Calculated properties

Task: estimate the r2SCAN+rVV10 result for the polar Pca2₁ phase of HfO2 with 3.12 cat.% Sr and compensating vacancies on 1.56% of O sites (polar-phase (111) in-plane lattice, ε∥ = 0%, this phase in its lowest-energy epitaxial orientation, single quasirandom Hf31SrO63 supercell).
Answer: mean Bader charge of Sr 1.59 e, mean Bader charge of Hf 2.73 e and mean Bader charge of O -1.37 e